DFT results

cubic Ni3PdIn4 (space group Im-3m) by DFT-PBEsol -> calculated band gap 0.00 eV
tetragonal Sc2InN3 (space group I4/mmm), at a pressure of 10 GPa by DFT-HSE06 -> calculated band gap 1.53 eV
LiMoOsAl (space group F-43m), +2.4% biaxial strain in the (001) plane by DFT-HSE06 -> calculated band gap 0.00 eV
orthorhombic TaNbMoMn (space group Imm2) by DFT-r2SCAN -> calculated band gap 0.00 eV
triclinic BaAu2SiTe3Se (space group P1), +1.6% [100] uniaxial strain by DD-r2SCANH -> calculated band gap 1.76 eV
rhombohedral GeSiC2 (space group R3m), at a pressure of 20 GPa by GFN1-xTB (tight binding) -> calculated band gap 0.59 eV
Ta2NbW3C3 (space group P3m1) by DFT-HSE06 -> calculated band gap 0.00 eV
rhombohedral CaAgSeI (space group R-3m) by HSE06+D3 -> calculated band gap 2.52 eV